According to BEEF-vdW + harmonic transition-state theory on rescaled rev-vdW-DF2 geometries and vibrations, inward diffusion of H at the ferromagnetic Ni(100) surface (1.8 H atoms/nm², from its most stable site on the surface to that up to 2.15 Å deep, no tunneling) (remark: the same calculation in rev-vdW-DF2 missed its lab check) has a decadic logarithm of the 200 °C rate coefficient in s⁻¹ of 1.7, a decadic logarithm of the 300 °C rate coefficient in s⁻¹ of 3.7 and a decadic logarithm of the 400 °C rate coefficient in s⁻¹ of 5.0.